Calculated properties

CsNaHfCl₆ (space group No. 216)
functional: r²SCAN+rVV10
magnetic moment per atom: 0.0 μB per atom

strontium iodide (SrI₂) (space group No. 225)
functional: r²SCAN+rVV10
magnetic moment per atom: 0.0 μB per atom

lithium calcium silicate (Li₂CaSiO₄) (space group No. 121)
functional: DFT-r2SCAN
magnetic moment per atom: 0.0 μB per atom

AgInS2 (space group I-4m2)
functional: DFT-PBE
magnetic moment per atom: 0.0 μB per atom

LaHfSbO₆ (space group No. 149)
functional: DFT-PBE
magnetic moment per atom: 0.0 μB per atom

Ba3Y4O9 (space group R32)
functional: DFT-PBE
magnetic moment per atom: 0.0 μB per atom

CoPdP (space group No. 129)
functional: DFT-r2SCAN
magnetic moment per atom: 0.0 μB per atom

Na₂Au₉Zn₈ (space group No. 166)
functional: DFT-r2SCAN
magnetic moment per atom: 0.0 μB per atom

Nb2OsB2 (space group P4/mbm)
functional: DFT-r2SCAN
magnetic moment per atom: 0.0 μB per atom

Ga₂ZrS₄ (space group No. 156)
functional: r²SCAN+rVV10
magnetic moment per atom: 0.0 μB per atom

KCr₃S₅ (space group No. 11)
functional: DFT-r2SCAN
magnetic moment per atom: 0.3 μB per atom

Li₂CrCl₄ (space group No. 12)
functional: DFT-PBE
magnetic moment per atom: 0.0 μB per atom

Cr3F7 (space group C2/c)
functional: r²SCAN+U
magnetic moment per atom: 0.0 μB per atom

LiBiO₂ (space group No. 9)
functional: rev-vdW-DF2
magnetic moment per atom: 0.0 μB per atom

PbBiTe₂Br (space group No. 166)
functional: r²SCAN+rVV10
magnetic moment per atom: 0.0 μB per atom

Y3BeI3 (space group P-31m)
functional: DFT-r2SCAN
magnetic moment per atom: 0.1 μB per atom